Calculated properties

Within MACE-MPA-0 (machine-learned potential), Y$_3$CoTe (space group No. 11) is found to have a volume of 26.1 A^3/atom.